First-principles data

Compound & Symmetry & System & expt. & Theory & Result \\
\hline
(110) NiGaGe surface & No. 216 & no spin & - & DFT (r2SCAN) & work function 4.75 eV \\
ZnAl2O4 spinel & No. 227 & - & thermal conductivity = 27.3 W/(m K) (ceramic, 97.0% dense, xenon flash) & Boltzmann equation in r2SCAN & share of the lattice thermal conductivity that is tunnelling between modes at 300 K by the Boltzmann equation in r2SCAN 3.32 %; ratio of the best direction's lattice thermal conductivity to the worst's at 300 K by the Boltzmann equation in r2SCAN 1.00; lattice thermal conductivity in its worst direction at 300 K by the Boltzmann equation in r2SCAN 29.18 W/(m K); mean width of the phonons, as a share of their frequency, in r2SCAN at 300 K 0.8 %; mean lattice thermal conductivity in r2SCAN at 300 K 29.18 W/(m K) \\